Relaxed structures from a DFT study of SiH3 adsorbed on Mo(321) precovered with 7.2 Br per nm²

They can include metastable forms and reference structures, such as a clean host or a free molecule. Learned potentials proposed many of the starting structures, and made any amorphous part.

A slab (Br8H3Mo66Si), relaxed in rev-vdW-DF2 with the first 30 atoms held:
78
Lattice="9.9571 0 0 -1.9914 11.1768 0 0 0 25" pbc="T T F"
Mo 0 0 6
Mo 7.966 1.863 6
Mo 5.974 3.726 6
Mo 3.983 5.588 6
Mo 1.991 7.451 6
Mo 0 9.314 6
Mo 2.987 0.532 6.841
Mo 0.996 2.395 6.841
Mo 8.961 4.258 6.841
Mo 6.97 6.121 6.841
Mo 4.978 7.983 6.841
Mo 2.987 9.846 6.841
Mo 5.974 1.065 7.683
Mo 3.983 2.927 7.683
Mo 1.991 4.79 7.683
Mo 0 6.653 7.683
Mo 7.966 8.516 7.683
Mo 5.974 10.379 7.683
Mo 8.961 1.597 8.525
Mo 6.97 3.46 8.525
Mo 4.978 5.322 8.525
Mo 2.987 7.185 8.525
Mo 0.996 9.048 8.525
Mo -0.996 10.911 8.525
Mo 3.983 0.266 9.366
Mo 1.991 2.129 9.366
Mo 0 3.992 9.366
Mo 7.966 5.854 9.366
Mo 5.974 7.717 9.366
Mo 3.983 9.58 9.366
Mo 6.978 0.785 10.184
Mo 4.989 2.666 10.228
Mo 2.995 4.516 10.201
Mo 1.013 6.389 10.222
Mo -0.977 8.254 10.21
Mo 6.998 10.106 10.222
Mo 0.031 1.316 11.038
Mo 2.038 8.772 11.05
Mo 8.001 3.186 11.07
Mo 6.009 5.048 11.051
Mo 4.029 6.887 11.052
Mo 0.048 10.631 11.077
Mo 2.998 1.856 11.866
Mo 1.011 3.708 11.924
Mo -0.968 5.579 11.854
Mo 7.014 7.422 11.918
Mo 4.998 9.298 11.88
Mo 3.023 11.163 11.903
Mo 7.939 0.517 12.713
Mo 5.983 2.346 12.69
Mo 2.038 6.106 12.708
Mo 3.972 4.195 12.786
Mo 0.067 7.913 12.758
Mo 7.974 9.798 12.755
Mo 8.968 2.926 13.504
Mo 5.009 6.705 13.452
Mo 3.095 8.501 13.488
Mo 1.059 10.389 13.519
Mo 1.004 1.097 13.598
Mo 6.945 4.781 13.568
H -0.801 10.502 14.136
Mo 3.927 1.519 14.324
Mo 1.984 3.499 14.323
Mo -0.055 5.307 14.289
Mo 8.024 7.159 14.315
Mo 4.004 10.959 14.312
Mo 6.055 9.064 14.398
Si 8.819 0.383 15.018
Br 4.869 4.892 15.282
Br 0.333 8.557 15.404
H 6.828 10.085 15.725
Br 8.19 3.909 15.843
Br 3.801 8.946 16.042
Br 1.931 1.538 16.12
Br 1.57 5.149 16.347
H 8.803 1.004 16.383
Br 5.535 1.352 16.364
Br 7.002 7.59 16.603

A slab (Br8H3Mo66Si), relaxed in rev-vdW-DF2 with the first 30 atoms held:
78
Lattice="9.9571 0 0 -1.9914 11.1768 0 0 0 25" pbc="T T F"
Mo 0 0 6
Mo 7.966 1.863 6
Mo 5.974 3.726 6
Mo 3.983 5.588 6
Mo 1.991 7.451 6
Mo 0 9.314 6
Mo 2.987 0.532 6.841
Mo 0.996 2.395 6.841
Mo 8.961 4.258 6.841
Mo 6.97 6.121 6.841
Mo 4.978 7.983 6.841
Mo 2.987 9.846 6.841
Mo 5.974 1.065 7.683
Mo 3.983 2.927 7.683
Mo 1.991 4.79 7.683
Mo 0 6.653 7.683
Mo 7.966 8.516 7.683
Mo 5.974 10.379 7.683
Mo 8.961 1.597 8.525
Mo 6.97 3.46 8.525
Mo 4.978 5.322 8.525
Mo 2.987 7.185 8.525
Mo 0.996 9.048 8.525
Mo -0.996 10.911 8.525
Mo 3.983 0.266 9.366
Mo 1.991 2.129 9.366
Mo 0 3.992 9.366
Mo 7.966 5.854 9.366
Mo 5.974 7.717 9.366
Mo 3.983 9.58 9.366
Mo 6.978 0.797 10.221
Mo 5 2.659 10.214
Mo 3.01 4.531 10.236
Mo 1.014 6.374 10.195
Mo -0.98 8.249 10.209
Mo 6.982 10.12 10.216
Mo 0.027 1.325 11.02
Mo 2.034 8.752 11.049
Mo 0.03 10.643 11.014
Mo 8.003 3.172 11.097
Mo 6.017 5.037 11.088
Mo 4.015 6.899 11.057
Mo 4.989 0.002 11.854
Mo 3.028 1.863 11.877
Mo 1.013 3.72 11.889
Mo -0.97 5.585 11.9
Mo 6.978 7.459 11.85
Mo 4.996 9.293 11.94
Mo 4.016 4.198 12.737
Mo 0.041 7.965 12.684
Mo 7.997 9.785 12.71
Mo 7.969 0.451 12.758
Mo 5.964 2.312 12.827
Mo 1.976 6.048 12.784
Mo 1.022 1.086 13.455
Mo 8.963 2.916 13.507
Mo 6.999 4.88 13.505
Mo 3.01 8.628 13.475
Mo 1.011 10.362 13.455
Mo 4.96 6.595 13.564
Mo 3.926 1.546 14.296
Mo 0.006 5.334 14.346
Mo 7.973 7.209 14.257
Mo 1.916 3.419 14.364
Mo 6.042 9.073 14.45
Mo 3.849 10.807 14.428
Si 9.16 0.216 15.001
H 0.823 0.571 15.21
Br 2.858 6.768 15.249
Br 6.969 3.044 15.313
H 7.396 9.755 15.498
Br 1.524 10.74 16.035
Br 6.096 6.811 16.058
Br 3.701 3.175 16.302
Br -0.365 7.168 16.269
H 8.836 0.733 16.369
Br 0.362 3.771 16.453
Br 4.767 9.931 16.665

A slab (Br8H3Mo66Si), relaxed in rev-vdW-DF2 with the first 30 atoms held:
78
Lattice="9.9571 0 0 -1.9914 11.1768 0 0 0 25" pbc="T T F"
Mo 0 0 6
Mo 7.966 1.863 6
Mo 5.974 3.726 6
Mo 3.983 5.588 6
Mo 1.991 7.451 6
Mo 0 9.314 6
Mo 2.987 0.532 6.841
Mo 0.996 2.395 6.841
Mo 8.961 4.258 6.841
Mo 6.97 6.121 6.841
Mo 4.978 7.983 6.841
Mo 2.987 9.846 6.841
Mo 5.974 1.065 7.683
Mo 3.983 2.927 7.683
Mo 1.991 4.79 7.683
Mo 0 6.653 7.683
Mo 7.966 8.516 7.683
Mo 5.974 10.379 7.683
Mo 8.961 1.597 8.525
Mo 6.97 3.46 8.525
Mo 4.978 5.322 8.525
Mo 2.987 7.185 8.525
Mo 0.996 9.048 8.525
Mo -0.996 10.911 8.525
Mo 3.983 0.266 9.366
Mo 1.991 2.129 9.366
Mo 0 3.992 9.366
Mo 7.966 5.854 9.366
Mo 5.974 7.717 9.366
Mo 3.983 9.58 9.366
Mo 6.98 0.81 10.199
Mo 4.988 2.659 10.209
Mo 2.999 4.533 10.229
Mo 1.004 6.388 10.228
Mo -0.969 8.241 10.212
Mo 7 10.114 10.216
Mo 0.041 1.315 11.032
Mo 8.004 3.187 11.047
Mo 6.019 5.032 11.049
Mo 3.999 6.893 11.029
Mo 2.026 8.752 11.085
Mo 0.052 10.636 11.057
Mo 5.006 9.294 11.825
Mo 5.012 0.016 11.901
Mo 3.022 1.892 11.891
Mo 0.991 3.71 11.915
Mo -0.952 5.597 11.933
Mo 6.973 7.434 11.858
Mo 7.999 0.508 12.717
Mo 4.018 4.197 12.731
Mo 7.987 9.765 12.723
Mo 6.02 2.339 12.773
Mo 2.016 6.014 12.835
Mo 0.001 7.938 12.833
Mo 4.965 6.657 13.432
Mo 1.023 0.98 13.525
Mo 9.04 2.944 13.498
Mo 6.963 4.815 13.472
Mo 3.014 8.548 13.46
Mo 1.017 10.531 13.469
Mo 5.96 9.086 14.29
Mo 4.064 10.812 14.264
Mo 3.965 1.631 14.424
Mo 2.034 3.366 14.374
Mo -0.136 5.337 14.422
Mo 7.865 7.049 14.364
Si 8.959 0.202 15.043
H 0.657 0.42 15.267
Br 1.032 8.794 15.286
Br 6.109 3.254 15.375
Br 2.267 5.745 15.509
H 6.933 9.819 15.671
Br 5.549 7.182 16.009
Br -0.34 3.314 16.058
H 8.611 0.763 16.386
Br 5.3 0.089 16.589
Br 2.916 2.477 16.664
Br -1.048 6.57 16.651

A slab (Br8H3Mo66Si), relaxed in rev-vdW-DF2 with the first 30 atoms held:
78
Lattice="9.9571 0 0 -1.9914 11.1768 0 0 0 25" pbc="T T F"
Mo 0 0 6
Mo 7.966 1.863 6
Mo 5.974 3.726 6
Mo 3.983 5.588 6
Mo 1.991 7.451 6
Mo 0 9.314 6
Mo 2.987 0.532 6.841
Mo 0.996 2.395 6.841
Mo 8.961 4.258 6.841
Mo 6.97 6.121 6.841
Mo 4.978 7.983 6.841
Mo 2.987 9.846 6.841
Mo 5.974 1.065 7.683
Mo 3.983 2.927 7.683
Mo 1.991 4.79 7.683
Mo 0 6.653 7.683
Mo 7.966 8.516 7.683
Mo 5.974 10.379 7.683
Mo 8.961 1.597 8.525
Mo 6.97 3.46 8.525
Mo 4.978 5.322 8.525
Mo 2.987 7.185 8.525
Mo 0.996 9.048 8.525
Mo -0.996 10.911 8.525
Mo 3.983 0.266 9.366
Mo 1.991 2.129 9.366
Mo 0 3.992 9.366
Mo 7.966 5.854 9.366
Mo 5.974 7.717 9.366
Mo 3.983 9.58 9.366
Mo 6.973 0.799 10.222
Mo 4.995 2.66 10.21
Mo 3.013 4.531 10.235
Mo 1.013 6.375 10.202
Mo -0.977 8.246 10.208
Mo 6.984 10.118 10.207
Mo 0.029 1.325 11.012
Mo 0.043 10.647 11.017
Mo 7.987 3.164 11.052
Mo 6.007 5.037 11.091
Mo 4.011 6.903 11.059
Mo 2.032 8.757 11.058
Mo 4.997 0.017 11.897
Mo 3.046 1.865 11.91
Mo 0.987 3.713 11.869
Mo -0.983 5.591 11.905
Mo 6.975 7.444 11.855
Mo 4.99 9.29 11.909
Mo 8.008 0.472 12.738
Mo 0.021 7.988 12.708
Mo 8.035 9.792 12.68
Mo 3.993 4.195 12.754
Mo 1.971 6.063 12.779
Mo 5.997 2.343 12.868
Mo 1.037 1.058 13.453
Mo 9.001 2.945 13.493
Mo 7.011 4.793 13.469
Mo 3.032 8.582 13.472
Mo 1.039 10.377 13.478
Mo 4.946 6.602 13.591
Mo -0.003 5.368 14.284
Mo 7.878 7.236 14.293
Mo 6.056 9.053 14.346
Mo 3.858 1.597 14.41
Mo 1.91 3.414 14.355
Mo 3.948 10.858 14.379
Si 9.168 0.165 14.993
H 0.826 0.546 15.207
Br 2.89 6.749 15.287
H 7.421 9.684 15.423
Br 6.198 2.069 15.576
Br 6.216 5.7 15.832
Br 1.548 10.649 16.037
Br -0.312 3.48 16.076
Br -0.404 7.117 16.271
H 8.83 0.596 16.388
Br 3.129 3.039 16.568
Br 4.826 9.537 16.587
